Simulation summary

- amorphous SiO2 after drying, with 1.4 free OH/nm² and exposed, strained Si centers, S atom (bonded to H and C, and to Si of the surface) of intact adsorbed EtSH, coverage 0.69 per nm²: HSE06 ΔSCF on r2SCAN+rVV10 geometries (remark: its lab check passed, but had no case like this; one small patch, and a learned potential made the glass; the surface is metastable, as it has a lower form; at best metastable, as a reacted form is lower) S 2p3/2 BE (vs. E_vac of the adsorbate-free surface, one-point calibration to experiment) 170.97 eV
- H-terminated Si(100)-(2×1) (one H per dimer atom), S atom (in O2S; bonded to 2 O, and to Si of the surface) of reacted SO2 (inserted into a surface Si-Si bond), coverage 0.85 per nm²: PBEsol ΔSCF on r2SCAN+rVV10 geometries (remark: its lab check passed, but had no case like this; other products may be lower; less sure, as electrons probably drifted into a level that the hole pulls down) S 2p3/2 BE (vs. E_vac of the adsorbate-free surface, one-point calibration to experiment) 169.85 eV
- Ru(0001), with a quarter layer of O in hcp hollows (2×2), S atom (bonded to C, and to 2 Ru of the surface) of intact adsorbed COS, coverage 0.99 per nm²: PBEsol ΔSCF on r2SCAN+rVV10 geometries (remark: its lab check passed, but had no case like this; partly dissociated, with a bond stretched by over 18%; at best metastable, as a reacted form is lower) S 2p3/2 binding energy (referenced to the Fermi level, calibrated to one measured line) 162.19 eV
- bare, unpassivated (100) TiN, S atom (bonded to H and C, and to Ti of the surface) of intact adsorbed MeSH, coverage 0.86 per nm²: RPBE ΔSCF on r2SCAN+rVV10 geometries (remark: its lab check passed, but had no case like this) S 2p3/2 binding energy (referenced to the Fermi level, calibrated to one measured line) 164.28 eV
- bare CoSi2(111), ending in a Si-Co-Si trilayer, S atom (bonded to 2 C, and to Co of the surface) of intact adsorbed thiophene, coverage 0.91 per nm²: r2SCAN ΔSCF on r2SCAN+rVV10 geometries (remark: its lab check passed, but had no case like this) S 2p3/2 binding energy (referenced to the Fermi level, calibrated to one measured line) 163.45 eV
- uncovered (111) face of rhodium, S atom (in C2H5S; bonded to C, and to 3 Rh of the surface) of reacted EtSH (split into C2H5S (on Rh) and H (on Rh)), coverage 1.01 per nm²: r2SCAN ΔSCF on r2SCAN+rVV10 geometries (remark: its lab check passed, but had no case like this; other products may be lower) S 2p3/2 binding energy (referenced to the Fermi level, calibrated to one measured line) 162.87 eV
- gaseous benzenethiol (PhSH), S atom (bonded to H and C), isolated molecule: r2SCAN ΔSCF on r2SCAN+rVV10 geometries S 2p3/2 binding energy (referenced to the vacuum level, calibrated to one measured line) 169.41 eV, XPS chemical shift of S 2p3/2 vs. S bonded to 2 H in H2S(g) -0.79 eV, initial-state contribution to the sulfur 2p3/2 chemical shift from sulfur with 2 bonded hydrogen neighbours in H2S vapour 0.12 eV, electronic relaxation part of the sulfur 2p3/2 XPS shift, referenced to S attached to 2 H in H2S vapour -0.91 eV
- uncovered (111) face of copper, S atom (bonded to 2 H, and to Cu of the surface) of intact adsorbed H2S, coverage 1.14 per nm²: RPBE ΔSCF on r2SCAN+rVV10 geometries S 2p3/2 binding energy (referenced to the Fermi level, calibrated to one measured line) 163.98 eV